First-principles data

AlSb in F-43m, (110) surface, against: CdTe | band alignment (HSE06, as a correction to r²SCAN+rVV10) | E_CBM − E_CBM(CdTe) at the HSE06 level 0.71 eV | HSE06 valence band offset (hole barrier) from CdTe -0.57 eV | minimum band offset relative to CdTe (HSE06) -0.57 eV
hexagonal HfZr3 in P6_3/mmc | r²SCAN+rVV10 | crystal elongation from the Wulff construction 1.06 | flatness of the crystal's equilibrium form 1 | dominant facet family's share of the equilibrium crystal shape (ECS) area 40 % | mean specific surface energy of the Wulff polyhedron 2.057 J m⁻² | E_f of a 5 nm nanoparticle 0.376 eV atom⁻¹ | sphericity of the Wulff shape 0.98
orthorhombic Os5Pt in Cmmm | r2SCAN | formation energy per atom 0.15 eV atom⁻¹
BaMg7Cd24Te32 in Fmm2, (113) surface | r2SCAN | surface energy 0.39 J m⁻²
RbNbSBr4 in P4/n | r2SCAN | shear modulus of elasticity 5 GPa | elastic modulus 13 GPa
half-Heusler TiRhSb in F-43m | r2SCAN | mass density 7.96 g cm⁻³ | energy above the convex hull of competing phases -271 meV per atom | cohesive energy per atom 5.16 eV atom⁻¹
HgInGaS4 in I-4, (101) surface | r2SCAN | surface energy 0.45 J m⁻²
rhombohedral AgInSe2 in R-3m | r²SCAN+rVV10 | magnetic moment 0.00 μB per atom
Na3OI in P63/mmc | the study of doping limits (r²SCAN+rVV10, against HSE06's band edges) | n-type pinning energy below the CBM -0.47 eV | p-type pinning energy relative to the VBM 0.21 eV
monoclinic Al2Ca3P4 in C2/c | HSE06 | HSE06 hole complexity factor 1.3 | HSE06 hole effective mass along the lightest direction 0.21 mₑ | HSE06-calculated hole mass mh along the highest-mass direction 1.03 mₑ | minimum vertical separation between the two highest valence bands near the VBM (HSE06) 0.41 eV | assured HSE06 complexity factor for holes 1.3 | assured hole DOS mass mdh calculated with the HSE06 hybrid functional 0.49 mₑ
Zn2SiS4 in I-42m | the study of doping limits (r²SCAN, against HSE06's band edges) | n-type pinning energy below the CBM 1.21 eV | p-type pinning energy relative to the VBM 0.69 eV | max(n-type doping limit below CBM, p-type doping limit above VBM) 1.21 eV
tetragonal As16Cd4CrIn7Sn4 in I-4 | r²SCAN+rVV10 | shear modulus of elasticity 23 GPa | elastic modulus 61 GPa